Relaxed structures from a DFT study of HCO adsorbed on Ru(0001) precovered with 1.9 (MeCp) per nm²

They can include metastable forms and reference structures, such as a clean host or a free molecule. Learned potentials proposed many of the starting structures, and made any amorphous part.

A slab (C19H22ORu100), relaxed in rev-vdW-DF2 with the first 50 atoms held:
142
Lattice="13.5531 0 0 -6.7765 11.7373 0 0 0 22.5" pbc="T T F"
Ru 0 1.565 6
Ru 2.711 1.565 6
Ru 5.421 1.565 6
Ru 8.132 1.565 6
Ru 10.842 1.565 6
Ru -1.355 3.912 6
Ru 1.355 3.912 6
Ru 4.066 3.912 6
Ru 6.777 3.912 6
Ru 9.487 3.912 6
Ru -2.711 6.26 6
Ru 0 6.26 6
Ru 2.711 6.26 6
Ru 5.421 6.26 6
Ru 8.132 6.26 6
Ru -4.066 8.607 6
Ru -1.355 8.607 6
Ru 1.355 8.607 6
Ru 4.066 8.607 6
Ru 6.776 8.607 6
Ru -5.421 10.955 6
Ru -2.711 10.955 6
Ru 0 10.955 6
Ru 2.711 10.955 6
Ru 5.421 10.955 6
Ru 1.355 0.782 8.138
Ru 4.066 0.782 8.138
Ru 6.777 0.782 8.138
Ru 9.487 0.782 8.138
Ru 12.198 0.782 8.138
Ru 0 3.13 8.138
Ru 2.711 3.13 8.138
Ru 5.421 3.13 8.138
Ru 8.132 3.13 8.138
Ru 10.843 3.13 8.138
Ru -1.355 5.477 8.138
Ru 1.355 5.477 8.138
Ru 4.066 5.477 8.138
Ru 6.777 5.477 8.138
Ru 9.487 5.477 8.138
Ru -2.711 7.825 8.138
Ru 0 7.825 8.138
Ru 2.711 7.825 8.138
Ru 5.421 7.825 8.138
Ru 8.132 7.825 8.138
Ru -4.066 10.172 8.138
Ru -1.355 10.172 8.138
Ru 1.355 10.172 8.138
Ru 4.066 10.172 8.138
Ru 6.777 10.172 8.138
Ru -1.352 8.605 10.235
Ru -0.009 1.567 10.29
Ru 2.709 1.568 10.262
Ru 5.412 1.573 10.289
Ru 8.124 1.576 10.268
Ru 10.843 1.561 10.26
Ru -1.357 3.912 10.287
Ru 1.35 3.911 10.271
Ru 4.064 3.917 10.257
Ru 6.768 3.915 10.258
Ru 9.488 3.92 10.256
Ru -2.71 6.254 10.287
Ru -0.001 6.252 10.273
Ru 2.717 6.257 10.289
Ru 5.424 6.253 10.274
Ru 8.134 6.266 10.274
Ru -4.062 8.615 10.264
Ru 1.36 8.611 10.263
Ru 4.073 8.607 10.27
Ru 6.771 8.613 10.261
Ru 5.418 10.947 10.268
Ru -5.422 10.953 10.277
Ru -2.719 10.954 10.275
Ru -0.006 10.959 10.283
Ru 2.719 10.952 10.256
Ru 1.341 0.801 12.324
Ru 4.043 0.809 12.322
Ru 6.755 0.792 12.312
Ru 12.224 0.762 12.312
Ru 2.692 3.121 12.325
Ru 4.026 5.477 12.327
Ru 9.484 5.492 12.324
Ru 0.019 7.799 12.335
Ru 2.734 7.794 12.319
Ru 5.439 7.832 12.322
Ru 8.11 7.857 12.317
Ru 1.362 10.15 12.332
Ru 6.766 10.17 12.321
Ru 9.511 0.78 12.368
Ru 0.041 3.097 12.405
Ru 5.417 3.135 12.438
Ru 8.134 3.128 12.356
Ru 10.83 3.112 12.379
Ru -1.359 5.468 12.44
Ru 1.4 5.475 12.359
Ru 6.779 5.512 12.376
Ru -2.716 7.82 12.358
Ru -1.373 10.176 12.37
Ru -4.092 10.199 12.453
Ru 4.079 10.165 12.453
H 0.023 6.276 13.433
C -1.417 3.866 13.797
C 7.824 4.667 14.422
C -1.737 8.825 14.425
C 1.728 10.179 14.448
C 1.715 11.637 14.406
C 9.849 0.398 14.497
C 6.211 2.962 14.531
C 7.67 3.219 14.467
C 5.532 4.23 14.519
C 6.53 5.319 14.518
C -3.045 8.189 14.468
C -4.034 9.285 14.53
C 3.145 9.785 14.53
C -1.893 10.268 14.483
C -3.349 10.549 14.57
C 3.971 10.96 14.592
H 7.617 0.485 14.708
H 8.754 5.162 14.733
H -0.829 8.305 14.74
H 4.525 4.377 14.916
H 3.456 8.819 14.936
H 3.383 0.952 14.98
H 10.115 1.338 14.988
H 5.789 2.075 15.007
H 8.386 2.611 15.022
O -1.406 3.783 15
H 5.383 7.087 15.022
H -3.193 7.24 14.989
H -5.029 9.152 14.96
H 0.957 9.614 14.977
H -1.174 10.896 15.019
H 12.632 0.186 15.075
H 1.831 0.128 15.22
H 7.144 7.278 15.191
H 5.879 10.146 15.226
C 2.92 0.011 15.327
C 6.312 6.572 15.326
C 5.258 11.044 15.371
H 6.232 6.329 16.402
H 5.031 11.142 16.449
H -3.621 11.635 16.403

A slab (C19H22ORu100), relaxed in rev-vdW-DF2 with the first 50 atoms held:
142
Lattice="13.5531 0 0 -6.7765 11.7373 0 0 0 22.5" pbc="T T F"
Ru 0 1.565 6
Ru 2.711 1.565 6
Ru 5.421 1.565 6
Ru 8.132 1.565 6
Ru 10.842 1.565 6
Ru -1.355 3.912 6
Ru 1.355 3.912 6
Ru 4.066 3.912 6
Ru 6.777 3.912 6
Ru 9.487 3.912 6
Ru -2.711 6.26 6
Ru 0 6.26 6
Ru 2.711 6.26 6
Ru 5.421 6.26 6
Ru 8.132 6.26 6
Ru -4.066 8.607 6
Ru -1.355 8.607 6
Ru 1.355 8.607 6
Ru 4.066 8.607 6
Ru 6.776 8.607 6
Ru -5.421 10.955 6
Ru -2.711 10.955 6
Ru 0 10.955 6
Ru 2.711 10.955 6
Ru 5.421 10.955 6
Ru 1.355 0.782 8.138
Ru 4.066 0.782 8.138
Ru 6.777 0.782 8.138
Ru 9.487 0.782 8.138
Ru 12.198 0.782 8.138
Ru 0 3.13 8.138
Ru 2.711 3.13 8.138
Ru 5.421 3.13 8.138
Ru 8.132 3.13 8.138
Ru 10.843 3.13 8.138
Ru -1.355 5.477 8.138
Ru 1.355 5.477 8.138
Ru 4.066 5.477 8.138
Ru 6.777 5.477 8.138
Ru 9.487 5.477 8.138
Ru -2.711 7.825 8.138
Ru 0 7.825 8.138
Ru 2.711 7.825 8.138
Ru 5.421 7.825 8.138
Ru 8.132 7.825 8.138
Ru -4.066 10.172 8.138
Ru -1.355 10.172 8.138
Ru 1.355 10.172 8.138
Ru 4.066 10.172 8.138
Ru 6.777 10.172 8.138
Ru 10.848 1.556 10.238
Ru 5.423 10.959 10.249
Ru 0.005 1.567 10.276
Ru 2.716 1.562 10.268
Ru 5.416 1.571 10.26
Ru 8.135 1.571 10.269
Ru -1.361 3.916 10.279
Ru 1.362 3.908 10.261
Ru 4.064 3.908 10.272
Ru 6.775 3.91 10.28
Ru 9.475 3.914 10.27
Ru -2.721 6.266 10.287
Ru -0.009 6.266 10.271
Ru 2.7 6.251 10.278
Ru 5.416 6.261 10.285
Ru 8.131 6.261 10.264
Ru -4.068 8.612 10.261
Ru -1.364 8.61 10.258
Ru 1.359 8.609 10.267
Ru 4.074 8.618 10.277
Ru 6.768 8.607 10.277
Ru -2.712 10.946 10.275
Ru -5.419 10.951 10.292
Ru 0.001 10.96 10.279
Ru 2.72 10.955 10.275
Ru 1.366 0.745 12.324
Ru 12.208 0.733 12.322
Ru 4.082 0.789 12.322
Ru 6.747 0.818 12.317
Ru 0 3.107 12.341
Ru 5.41 3.128 12.325
Ru -1.388 5.479 12.312
Ru 4.1 5.47 12.312
Ru 6.758 5.491 12.327
Ru 9.467 5.506 12.323
Ru -0.014 7.817 12.348
Ru 5.465 7.807 12.334
Ru 8.117 7.813 12.331
Ru -4.114 10.174 12.332
Ru 1.348 10.191 12.315
Ru 6.779 10.171 12.335
Ru 9.481 0.771 12.377
Ru 2.722 3.113 12.45
Ru 10.82 3.13 12.35
Ru 1.372 5.458 12.369
Ru -2.714 7.828 12.443
Ru 2.722 7.813 12.35
Ru -1.36 10.203 12.372
Ru 8.108 3.146 12.456
Ru 4.069 10.118 12.461
C 3.687 9.37 14.25
C 10.409 1.613 14.415
C 0.344 4.539 14.422
O 3.009 8.3 14.426
C -0.286 9.335 14.407
C 9.062 1.081 14.482
C 8.151 2.245 14.544
C 1.793 2.702 14.531
C 0.372 3.084 14.462
C 10.359 3.075 14.464
C 1.698 5.052 14.494
C -1.896 7.631 14.537
C -0.44 7.889 14.463
C -2.577 8.897 14.527
C -1.581 9.989 14.514
C 8.929 3.452 14.569
C 2.607 3.884 14.59
H 11.287 1.038 14.729
H -0.536 5.119 14.717
H 0.644 9.83 14.715
H 2.115 1.737 14.93
H 9.018 5.603 14.912
H -3.583 9.045 14.927
H 8.835 0.137 14.981
H 7.153 2.186 14.984
H -0.397 2.5 14.972
H 11.111 3.64 15.023
H 1.96 6 14.969
H -2.316 6.74 15.007
H 0.289 7.278 14.998
H 4.052 0.009 15.059
H 4.494 4.848 15.066
H 5.814 0.211 15.184
H 4.512 3.074 15.23
H 7.432 4.876 15.229
H 4.038 9.859 15.191
C 8.515 4.698 15.304
C -1.786 11.234 15.336
C 3.893 3.974 15.369
H 3.666 4.079 16.448
H 8.786 4.605 16.374
H -1.836 10.984 16.413

A slab (C19H22ORu100), relaxed in rev-vdW-DF2 with the first 50 atoms held:
142
Lattice="13.5531 0 0 -6.7765 11.7373 0 0 0 22.5" pbc="T T F"
Ru 0 1.565 6
Ru 2.711 1.565 6
Ru 5.421 1.565 6
Ru 8.132 1.565 6
Ru 10.842 1.565 6
Ru -1.355 3.912 6
Ru 1.355 3.912 6
Ru 4.066 3.912 6
Ru 6.777 3.912 6
Ru 9.487 3.912 6
Ru -2.711 6.26 6
Ru 0 6.26 6
Ru 2.711 6.26 6
Ru 5.421 6.26 6
Ru 8.132 6.26 6
Ru -4.066 8.607 6
Ru -1.355 8.607 6
Ru 1.355 8.607 6
Ru 4.066 8.607 6
Ru 6.776 8.607 6
Ru -5.421 10.955 6
Ru -2.711 10.955 6
Ru 0 10.955 6
Ru 2.711 10.955 6
Ru 5.421 10.955 6
Ru 1.355 0.782 8.138
Ru 4.066 0.782 8.138
Ru 6.777 0.782 8.138
Ru 9.487 0.782 8.138
Ru 12.198 0.782 8.138
Ru 0 3.13 8.138
Ru 2.711 3.13 8.138
Ru 5.421 3.13 8.138
Ru 8.132 3.13 8.138
Ru 10.843 3.13 8.138
Ru -1.355 5.477 8.138
Ru 1.355 5.477 8.138
Ru 4.066 5.477 8.138
Ru 6.777 5.477 8.138
Ru 9.487 5.477 8.138
Ru -2.711 7.825 8.138
Ru 0 7.825 8.138
Ru 2.711 7.825 8.138
Ru 5.421 7.825 8.138
Ru 8.132 7.825 8.138
Ru -4.066 10.172 8.138
Ru -1.355 10.172 8.138
Ru 1.355 10.172 8.138
Ru 4.066 10.172 8.138
Ru 6.777 10.172 8.138
Ru -0.002 1.566 10.272
Ru 2.706 1.562 10.252
Ru 5.423 1.573 10.282
Ru 8.131 1.57 10.272
Ru 10.844 1.564 10.276
Ru -1.356 3.909 10.291
Ru 1.356 3.908 10.27
Ru 4.07 3.915 10.259
Ru 6.779 3.92 10.284
Ru 9.492 3.913 10.255
Ru -2.714 6.254 10.273
Ru 0.001 6.256 10.282
Ru 2.715 6.262 10.275
Ru 5.415 6.27 10.272
Ru 8.133 6.266 10.259
Ru -4.075 8.602 10.285
Ru -1.356 8.605 10.278
Ru 1.364 8.614 10.266
Ru 4.064 8.608 10.275
Ru 6.769 8.612 10.26
Ru -5.425 10.958 10.271
Ru -2.715 10.962 10.285
Ru 0.001 10.959 10.261
Ru 2.711 10.955 10.257
Ru 5.421 10.95 10.271
Ru 6.776 0.811 12.327
Ru 12.22 0.752 12.311
Ru 5.45 3.133 12.336
Ru 8.14 3.112 12.318
Ru 1.388 5.51 12.324
Ru 4.041 5.501 12.324
Ru 0.002 7.809 12.345
Ru 2.73 7.774 12.33
Ru 5.406 7.837 12.332
Ru -2.674 7.855 12.336
Ru -4.07 10.152 12.32
Ru -1.368 10.164 12.322
Ru 1.334 10.165 12.346
Ru 6.777 10.184 12.323
Ru 1.353 0.776 12.446
Ru 4.07 0.765 12.365
Ru 9.501 0.792 12.397
Ru -0.006 3.118 12.386
Ru 10.819 3.121 12.385
Ru 2.709 3.156 12.36
Ru -1.339 5.482 12.416
Ru 6.757 5.465 12.356
Ru 9.456 5.483 12.412
Ru 8.137 7.837 12.39
Ru 4.077 10.171 12.413
H -1.317 7.059 13.466
C -1.367 3.914 13.787
C 3.823 2.212 14.404
C 7.021 6.825 14.42
C 8.538 0.027 14.453
C 9.936 0.373 14.526
C 2.159 0.564 14.546
C 3.621 0.775 14.486
C 1.515 1.847 14.53
C 2.543 2.91 14.497
C 8.552 5.054 14.526
C 7.117 5.377 14.479
C 9.297 6.275 14.531
C 8.353 7.421 14.513
C 2.969 9.764 14.473
C 1.598 10.302 14.476
C 3.92 10.842 14.537
H 4.763 2.69 14.713
H 6.124 7.367 14.743
H 7.74 0.696 14.793
H 3.18 8.751 14.83
H 8.943 4.11 14.911
H 4.323 0.12 15.006
H 10.31 1.284 14.996
H 0.525 2.03 14.952
O -1.428 3.832 14.994
H 6.362 4.762 14.973
H -3.253 6.358 14.951
H 4.901 10.753 15.005
H -5.06 11.418 15.003
H 1.441 4.679 15.099
H 3.212 4.864 15.145
H -0.461 10.087 15.124
H 0.478 8.581 15.169
H -3.999 9.101 15.177
C 2.386 4.158 15.329
H 7.79 9.36 15.272
C 0.536 9.668 15.342
C -4.963 8.616 15.405
H 2.377 3.903 16.406
H 0.756 9.838 16.413
H 8.603 8.308 16.468

A slab (C19H22ORu100), relaxed in rev-vdW-DF2 with the first 50 atoms held:
142
Lattice="13.5531 0 0 -6.7765 11.7373 0 0 0 22.5" pbc="T T F"
Ru 0 1.565 6
Ru 2.711 1.565 6
Ru 5.421 1.565 6
Ru 8.132 1.565 6
Ru 10.842 1.565 6
Ru -1.355 3.912 6
Ru 1.355 3.912 6
Ru 4.066 3.912 6
Ru 6.777 3.912 6
Ru 9.487 3.912 6
Ru -2.711 6.26 6
Ru 0 6.26 6
Ru 2.711 6.26 6
Ru 5.421 6.26 6
Ru 8.132 6.26 6
Ru -4.066 8.607 6
Ru -1.355 8.607 6
Ru 1.355 8.607 6
Ru 4.066 8.607 6
Ru 6.776 8.607 6
Ru -5.421 10.955 6
Ru -2.711 10.955 6
Ru 0 10.955 6
Ru 2.711 10.955 6
Ru 5.421 10.955 6
Ru 1.355 0.782 8.138
Ru 4.066 0.782 8.138
Ru 6.777 0.782 8.138
Ru 9.487 0.782 8.138
Ru 12.198 0.782 8.138
Ru 0 3.13 8.138
Ru 2.711 3.13 8.138
Ru 5.421 3.13 8.138
Ru 8.132 3.13 8.138
Ru 10.843 3.13 8.138
Ru -1.355 5.477 8.138
Ru 1.355 5.477 8.138
Ru 4.066 5.477 8.138
Ru 6.777 5.477 8.138
Ru 9.487 5.477 8.138
Ru -2.711 7.825 8.138
Ru 0 7.825 8.138
Ru 2.711 7.825 8.138
Ru 5.421 7.825 8.138
Ru 8.132 7.825 8.138
Ru -4.066 10.172 8.138
Ru -1.355 10.172 8.138
Ru 1.355 10.172 8.138
Ru 4.066 10.172 8.138
Ru 6.777 10.172 8.138
Ru -0.006 1.564 10.26
Ru 2.711 1.569 10.283
Ru 5.43 1.565 10.287
Ru 8.13 1.56 10.277
Ru 10.847 1.559 10.284
Ru -1.345 3.902 10.256
Ru 1.36 3.921 10.252
Ru 4.071 3.911 10.281
Ru 6.77 3.914 10.267
Ru 9.493 3.917 10.283
Ru 0.006 6.245 10.267
Ru -2.701 6.256 10.281
Ru 2.714 6.253 10.282
Ru 5.418 6.26 10.258
Ru 8.137 6.265 10.271
Ru -4.064 8.617 10.287
Ru -1.362 8.595 10.27
Ru 1.353 8.607 10.285
Ru 4.07 8.602 10.269
Ru 6.783 8.604 10.279
Ru 5.418 10.95 10.257
Ru -5.427 10.965 10.283
Ru -2.709 10.957 10.263
Ru -0.001 10.961 10.257
Ru 2.706 10.956 10.269
Ru 4.063 0.806 12.321
Ru 9.503 0.804 12.325
Ru 2.731 3.147 12.335
Ru 5.401 3.101 12.33
Ru 8.143 3.123 12.327
Ru 10.795 3.132 12.318
Ru 9.493 5.435 12.325
Ru 1.349 5.496 12.338
Ru 0.035 7.789 12.329
Ru 2.701 7.815 12.314
Ru 8.144 7.868 12.338
Ru -4.081 10.165 12.324
Ru -1.377 10.181 12.349
Ru 4.064 10.177 12.314
Ru 6.766 10.161 12.322
Ru 1.368 0.777 12.358
Ru 6.782 0.78 12.45
Ru 12.188 0.768 12.436
Ru -0.01 3.15 12.379
Ru -1.365 5.499 12.438
Ru 4.061 5.473 12.436
Ru 6.8 5.458 12.359
Ru -2.736 7.824 12.371
Ru 5.405 7.841 12.375
Ru 1.376 10.168 12.357
C -1.981 6.093 14.225
C 1.047 2.234 14.429
C 6.528 6.911 14.419
O -2.57 7.21 14.428
C -0.053 9.639 14.398
C 7.545 0.088 14.531
C 6.111 0.161 14.55
C 13.202 0.363 14.508
C 1.068 0.774 14.494
C 12.362 1.531 14.536
C -0.316 2.723 14.49
C 5.079 5.081 14.513
C 6.51 5.453 14.493
C 4.273 6.269 14.549
C 5.178 7.437 14.497
C 1.187 10.406 14.493
C -1.199 10.523 14.48
H 1.909 2.836 14.745
H 7.41 7.49 14.726
H -0.106 8.582 14.694
H 8.194 0.863 14.947
H 4.747 4.116 14.906
H 6.121 11.13 14.907
H 5.556 0.989 14.994
H 11.372 1.552 14.993
H -0.574 3.655 14.996
H 3.279 6.311 14.996
H 4.95 8.373 15.01
H -2.127 10.218 14.966
H 7.53 3.628 15.067
H -1.817 5.481 15.147
H 3.274 10.457 15.073
H -4.649 10.708 15.063
H 3.098 0.464 15.16
H 8.53 5.092 15.18
H 2.521 8.844 15.154
C 2.093 0.044 15.324
C 7.513 4.7 15.331
C 2.344 9.917 15.327
H 1.857 0.126 16.402
H 7.263 4.787 16.406
H 2.142 10.064 16.405
